gaseous diethylselenium (SeEt2), Se atom (bonded to 2 C), isolated gas-phase molecule | RPBE ΔSCF on r2SCAN+rVV10 geometries (remark: its lab check passed, but lacked some of these elements) | core-level Se 3d5/2 binding-energy shift (relative to Se bonded to 2 H in gaseous H2Se): -1.70 eV
hydroxylated m-HfO₂(-111) with terminal and bridging OH coverages of 2.3 and 2.3 nm⁻², Se atom (in HSe; bonded to H, and to Hf of the surface; accepting an H bond from O) of reacted H2Se (split into HSe (on Hf) and H (on O)), adsorption density 0.76 nm⁻² | r2SCAN ΔSCF on r2SCAN+rVV10 geometries (remark: not checked against measurements; other products may be lower) | core-level Se 3d5/2 binding-energy shift (relative to Se bonded to 2 H in gaseous H2Se): -3.47 eV | initial-state part of the Se 3d5/2 shift (relative to Se bonded to 2 H in gaseous H2Se): -1.37 eV | final-state (screening) part of the Se 3d5/2 shift (relative to Se bonded to 2 H in gaseous H2Se): -2.10 eV
bare Ir(111) surface, Se atom (bonded to 3 Ir of the surface) of reacted H2Se (split into Se (on Ir) and 2 × H (on Ir)), adsorption density 0.98 nm⁻² | r2SCAN ΔSCF on r2SCAN+rVV10 geometries (remark: not checked against measurements; other products may be lower) | core-level Se 3d5/2 binding-energy shift (relative to Se bonded to 2 H in gaseous H2Se, after adding the adsorbate-free surface's work function): -2.52 eV | initial-state part of the Se 3d5/2 shift (relative to Se bonded to 2 H in gaseous H2Se, after adding the adsorbate-free surface's work function): 1.82 eV | final-state (screening) part of the Se 3d5/2 shift (relative to Se bonded to 2 H in gaseous H2Se, after adding the adsorbate-free surface's work function): -4.34 eV
α-cristobalite SiO₂(101) with 4.9 Q³ silanols/nm², Se atom (in Cl2HHfSe; bonded to H and Hf; accepting an H bond from O) of the adsorbed product of the step O-HfCl3* + H2Se → O-HfCl2(SeH)* + HCl (earlier: HfCl4 binds at O-H and loses Cl as HCl), adsorption density 0.61 nm⁻² | HSE06 ΔSCF on r2SCAN+rVV10 geometries (remark: not checked against measurements; the product may have lower forms) | core-level Se 3d5/2 binding-energy shift (relative to Se bonded to 2 H in gaseous H2Se): -2.06 eV